{"compound": "LaMg2GaGe", "space_group": "I4mm", "method": "r2SCAN meta-GGA", "magnitude of the Mg quadrupole coupling constant [MHz]": 2.99, "highest pure quadrupole resonance frequency of magnesium [MHz]": 0.842, "electric field gradient Vzz at Ga [×10²¹ V/m²]": 3.33, "Ga quadrupolar asymmetry parameter ηQ": 0.00, "magnitude of the Ga quadrupole coupling constant [MHz]": 13.8, "highest pure quadrupole resonance frequency of gallium [MHz]": 6.89}
{"compound": "Pt3In2Ga2", "space_group": "C2/m", "method": "r2SCAN meta-GGA", "magnitude of the Ga quadrupole coupling constant [MHz]": 27.6, "highest pure quadrupole resonance frequency of gallium [MHz]": 14.6}
{"compound": "AlCsTe₃", "space_group": "#14", "method": "r²SCAN+rVV10", "magnitude of the Al quadrupole coupling constant [MHz]": 2.24, "highest pure quadrupole resonance frequency of aluminum [MHz]": 0.598}
{"compound": "Li4BiCoO6", "space_group": "C2", "method": "r²SCAN+U", "magnitude of the Co quadrupole coupling constant [MHz]": 1.86, "highest pure quadrupole resonance frequency of cobalt [MHz]": 0.384}
{"compound": "F₃OSb", "space_group": "#71", "method": "r²SCAN+rVV10", "magnitude of the O quadrupole coupling constant [MHz]": 11.3, "highest pure quadrupole resonance frequency of oxygen [MHz]": 3.36}
{"compound": "Sr2InZrS5", "space_group": "Cmc21", "method": "r2SCAN meta-GGA", "magnitude of the Zr quadrupole coupling constant [MHz]": 25.8, "highest pure quadrupole resonance frequency of zirconium [MHz]": 7.24}
{"compound": "Co₃PtSc₂", "space_group": "#166", "method": "r2SCAN meta-GGA", "magnitude of the Co quadrupole coupling constant [MHz]": 40.5, "highest pure quadrupole resonance frequency of cobalt [MHz]": 8.30}
{"compound": "Ga₂NiSr", "space_group": "#63", "method": "r2SCAN meta-GGA", "magnitude of the Ni quadrupole coupling constant [MHz]": 8.37, "highest pure quadrupole resonance frequency of nickel [MHz]": 4.64, "electric field gradient Vzz at Ga [×10²¹ V/m²]": 6.96, "Ga quadrupolar asymmetry parameter ηQ": 0.01, "magnitude of the Ga quadrupole coupling constant [MHz]": 28.8, "highest pure quadrupole resonance frequency of gallium [MHz]": 14.4}
{"compound": "C9H10ClNO3S", "space_group": "P-1", "method": "r²SCAN+rVV10", "magnitude of the S quadrupole coupling constant [MHz]": 11.3, "highest pure quadrupole resonance frequency of sulfur [MHz]": 5.73, "electric field gradient Vzz at Cl [×10²¹ V/m²]": 35.6, "Cl quadrupolar asymmetry parameter ηQ": 0.03, "magnitude of the Cl quadrupole coupling constant [MHz]": 70.3, "highest pure quadrupole resonance frequency of chlorine [MHz]": 35.2}
{"compound": "CsNaMnCl6", "space_group": "P312", "method": "r²SCAN+U+rVV10", "magnitude of the Na quadrupole coupling constant [MHz]": 1.30, "highest pure quadrupole resonance frequency of sodium [MHz]": 0.649, "electric field gradient Vzz at Mn [×10²¹ V/m²]": -0.092, "Mn quadrupolar asymmetry parameter ηQ": 0.00, "magnitude of the Mn quadrupole coupling constant [MHz]": 0.734, "highest pure quadrupole resonance frequency of manganese [MHz]": 0.220}
{"compound": "AgF₈Na₂Rb", "space_group": "#2", "method": "r2SCAN meta-GGA", "magnitude of the Na quadrupole coupling constant [MHz]": 2.47, "highest pure quadrupole resonance frequency of sodium [MHz]": 1.26, "electric field gradient Vzz at Ag [×10²¹ V/m²]": -17.9, "Ag quadrupolar asymmetry parameter ηQ": 0.10}
{"compound": "AlCsCuF₆", "space_group": "#62", "method": "r²SCAN+U", "magnitude of the Cu quadrupole coupling constant [MHz]": 158, "highest pure quadrupole resonance frequency of copper [MHz]": 79.3, "electric field gradient Vzz at Al [×10²¹ V/m²]": 1.69, "Al quadrupolar asymmetry parameter ηQ": 0.10, "magnitude of the Al quadrupole coupling constant [MHz]": 6.00, "highest pure quadrupole resonance frequency of aluminum [MHz]": 1.79}
{"compound": "Mn₂NiTe₆", "space_group": "#162", "method": "r²SCAN+rVV10", "magnitude of the Mn quadrupole coupling constant [MHz]": 8.98, "highest pure quadrupole resonance frequency of manganese [MHz]": 2.69, "electric field gradient Vzz at Te [×10²¹ V/m²]": 12.8, "Te quadrupolar asymmetry parameter ηQ": 0.34}
{"compound": "In₄O₈ScSr", "space_group": "#160", "method": "r2SCAN meta-GGA", "magnitude of the Sc quadrupole coupling constant [MHz]": 14.6, "highest pure quadrupole resonance frequency of scandium [MHz]": 3.14}
{"compound": "IrMg₃Ru₂Sn₃", "space_group": "#189", "method": "r2SCAN meta-GGA", "magnitude of the Ru quadrupole coupling constant [MHz]": 48.5, "highest pure quadrupole resonance frequency of ruthenium [MHz]": 14.6, "electric field gradient Vzz at Sn [×10²¹ V/m²]": 12.0, "Sn quadrupolar asymmetry parameter ηQ": 0.14}
{"compound": "As₆Hf₂Sr₃Zr", "space_group": "#12", "method": "r2SCAN meta-GGA", "magnitude of the Zr quadrupole coupling constant [MHz]": 6.89, "highest pure quadrupole resonance frequency of zirconium [MHz]": 2.07}
{"compound": "BaBr₄Mn", "space_group": "#141", "method": "r²SCAN+U+rVV10", "magnitude of the Mn quadrupole coupling constant [MHz]": 16.6, "highest pure quadrupole resonance frequency of manganese [MHz]": 4.99, "electric field gradient Vzz at Br [×10²¹ V/m²]": 14.4, "Br quadrupolar asymmetry parameter ηQ": 0.55, "magnitude of the Br quadrupole coupling constant [MHz]": 108, "highest pure quadrupole resonance frequency of bromine [MHz]": 56.5}
{"compound": "DyO₂Rb", "space_group": "#166", "method": "r2SCAN meta-GGA", "magnitude of the O quadrupole coupling constant [MHz]": 0.137, "highest pure quadrupole resonance frequency of oxygen [MHz]": 0.041}
{"compound": "TaMoNi14", "space_group": "P4/mmm", "method": "r2SCAN meta-GGA", "magnitude of the Mo quadrupole coupling constant [MHz]": 0.698, "highest pure quadrupole resonance frequency of molybdenum [MHz]": 0.210}
{"compound": "CuLi₂RbSe₂", "space_group": "#139", "method": "r²SCAN+rVV10", "magnitude of the Li quadrupole coupling constant [MHz]": 0.045, "highest pure quadrupole resonance frequency of lithium [MHz]": 0.022, "electric field gradient Vzz at Cu [×10²¹ V/m²]": -11.9, "Cu quadrupolar asymmetry parameter ηQ": 0.00, "magnitude of the Cu quadrupole coupling constant [MHz]": 63.4, "highest pure quadrupole resonance frequency of copper [MHz]": 31.7}
{"compound": "Cu₆Sr₂Zn₃", "space_group": "#167", "method": "r2SCAN meta-GGA", "magnitude of the Cu quadrupole coupling constant [MHz]": 21.3, "highest pure quadrupole resonance frequency of copper [MHz]": 11.6, "electric field gradient Vzz at Zn [×10²¹ V/m²]": 3.84, "Zn quadrupolar asymmetry parameter ηQ": 0.85, "magnitude of the Zn quadrupole coupling constant [MHz]": 11.3, "highest pure quadrupole resonance frequency of zinc [MHz]": 3.07}
{"compound": "BaCaO₆SrW", "space_group": "#2", "method": "r2SCAN meta-GGA", "magnitude of the Sr quadrupole coupling constant [MHz]": 47.2, "highest pure quadrupole resonance frequency of strontium [MHz]": 7.79}
{"compound": "Br₄SrZn", "space_group": "#88", "method": "r²SCAN+rVV10", "magnitude of the Zn quadrupole coupling constant [MHz]": 6.44, "highest pure quadrupole resonance frequency of zinc [MHz]": 1.93, "electric field gradient Vzz at Br [×10²¹ V/m²]": 23.7, "Br quadrupolar asymmetry parameter ηQ": 0.53, "magnitude of the Br quadrupole coupling constant [MHz]": 177, "highest pure quadrupole resonance frequency of bromine [MHz]": 92.5}
{"compound": "BiCaCl₆In", "space_group": "#163", "method": "r²SCAN+rVV10", "magnitude of the Bi quadrupole coupling constant [MHz]": 25.9, "highest pure quadrupole resonance frequency of bismuth [MHz]": 4.32, "electric field gradient Vzz at In [×10²¹ V/m²]": 0.38, "In quadrupolar asymmetry parameter ηQ": 0.00, "magnitude of the In quadrupole coupling constant [MHz]": 7.09, "highest pure quadrupole resonance frequency of indium [MHz]": 1.18}
{"compound": "ScIr2Zn", "space_group": "P4/mmm", "method": "r2SCAN meta-GGA", "magnitude of the Zn quadrupole coupling constant [MHz]": 2.70, "highest pure quadrupole resonance frequency of zinc [MHz]": 0.809}
{"compound": "C₁₆H₃₈Br₂N₂O₂", "space_group": "#2", "method": "r²SCAN+rVV10", "magnitude of the N quadrupole coupling constant [MHz]": 0.097, "highest pure quadrupole resonance frequency of nitrogen [MHz]": 0.087, "electric field gradient Vzz at Br [×10²¹ V/m²]": -3.96, "Br quadrupolar asymmetry parameter ηQ": 0.75, "magnitude of the Br quadrupole coupling constant [MHz]": 29.5, "highest pure quadrupole resonance frequency of bromine [MHz]": 16.1}
{"compound": "B₂Bi₂Rh₆Sn₃", "space_group": "#189", "method": "r2SCAN meta-GGA", "magnitude of the Bi quadrupole coupling constant [MHz]": 384, "highest pure quadrupole resonance frequency of bismuth [MHz]": 64.0}
{"compound": "Na₂ZnU₂(C₂O₄)₆·4H₂O", "space_group": "#2", "method": "r²SCAN+U", "magnitude of the Zn quadrupole coupling constant [MHz]": 7.07, "highest pure quadrupole resonance frequency of zinc [MHz]": 1.98}
{"compound": "Fe₂NbV", "space_group": "#123", "method": "r2SCAN meta-GGA", "magnitude of the V quadrupole coupling constant [MHz]": 0.078, "highest pure quadrupole resonance frequency of vanadium [MHz]": 0.017, "electric field gradient Vzz at Fe [×10²¹ V/m²]": -0.64, "Fe quadrupolar asymmetry parameter ηQ": 0.00}
{"compound": "Cu₂GeSTe₃Zn", "space_group": "#8", "method": "r²SCAN+rVV10", "magnitude of the Zn quadrupole coupling constant [MHz]": 4.74, "highest pure quadrupole resonance frequency of zinc [MHz]": 1.37, "electric field gradient Vzz at Ge [×10²¹ V/m²]": 2.38, "Ge quadrupolar asymmetry parameter ηQ": 0.67, "magnitude of the Ge quadrupole coupling constant [MHz]": 11.3, "highest pure quadrupole resonance frequency of germanium [MHz]": 1.81}
{"compound": "CrTaW₄", "space_group": "#123", "method": "r2SCAN meta-GGA", "magnitude of the Cr quadrupole coupling constant [MHz]": 6.63, "highest pure quadrupole resonance frequency of chromium [MHz]": 3.31}
{"compound": "In₃IrRh₂Y₃", "space_group": "#189", "method": "r2SCAN meta-GGA", "magnitude of the In quadrupole coupling constant [MHz]": 56.2, "highest pure quadrupole resonance frequency of indium [MHz]": 8.66}